Zr2Zn intermetallic (I4/mmm, No. 139) | DFT-r2SCAN | electric field gradient Vzz at Zr -0.64 ×10²¹ V/m² | zirconium electric field gradient (EFG) asymmetry parameter 0.00 | Zr quadrupolar coupling constant CQ (absolute value) 2.73 MHz | highest NQR transition frequency for Zr 0.820 MHz | electric field gradient Vzz at Zn -1.15 ×10²¹ V/m² | zinc electric field gradient (EFG) asymmetry parameter 0.00
Sc3RhIn2GaGe2 (Amm2) | DFT-r2SCAN | electric field gradient Vzz at Ga -9.70 ×10²¹ V/m² | gallium electric field gradient (EFG) asymmetry parameter 0.38 | Ga quadrupolar coupling constant CQ (absolute value) 40.1 MHz | highest NQR transition frequency for Ga 20.5 MHz | electric field gradient Vzz at Ge -7.82 ×10²¹ V/m² | germanium electric field gradient (EFG) asymmetry parameter 0.10
Ba2PdBi5 (I4mm) | r²SCAN+rVV10 | electric field gradient Vzz at Ba 3.84 ×10²¹ V/m² | barium electric field gradient (EFG) asymmetry parameter 0.06 | Ba quadrupolar coupling constant CQ (absolute value) 21.9 MHz | highest NQR transition frequency for Ba 11.0 MHz | electric field gradient Vzz at Pd 2.16 ×10²¹ V/m² | palladium electric field gradient (EFG) asymmetry parameter 0.00
SrY2Au2 intermetallic (P4/mbm, No. 127) | DFT-r2SCAN | electric field gradient Vzz at Sr 8.36 ×10²¹ V/m² | strontium electric field gradient (EFG) asymmetry parameter 0.00 | Sr quadrupolar coupling constant CQ (absolute value) 61.7 MHz | highest NQR transition frequency for Sr 10.3 MHz | electric field gradient Vzz at Y 7.17 ×10²¹ V/m² | yttrium electric field gradient (EFG) asymmetry parameter 0.34
Pd8AgAs2 (palladium silver arsenide) (C2/m, No. 12) | DFT-r2SCAN | electric field gradient Vzz at Ag 0.62 ×10²¹ V/m² | silver electric field gradient (EFG) asymmetry parameter 0.08 | electric field gradient Vzz at As 5.07 ×10²¹ V/m² | arsenic electric field gradient (EFG) asymmetry parameter 0.98 | As quadrupolar coupling constant CQ (absolute value) 38.1 MHz | highest NQR transition frequency for As 21.9 MHz
KIn2GaBr4 (P2/m) | r²SCAN+rVV10 | electric field gradient Vzz at K -0.21 ×10²¹ V/m² | potassium electric field gradient (EFG) asymmetry parameter 0.81 | K quadrupolar coupling constant CQ (absolute value) 0.304 MHz | highest NQR transition frequency for K 0.167 MHz | electric field gradient Vzz at Ga 0.176 ×10²¹ V/m² | gallium electric field gradient (EFG) asymmetry parameter 0.42
Y7C2Sb3 (Cmmm) | DFT-r2SCAN | electric field gradient Vzz at C -0.48 ×10²¹ V/m² | carbon electric field gradient (EFG) asymmetry parameter 0.95
Ti3Nb3GeSi2 (P-62m, No. 189) | DFT-r2SCAN | electric field gradient Vzz at Si 1.81 ×10²¹ V/m² | silicon electric field gradient (EFG) asymmetry parameter 0.00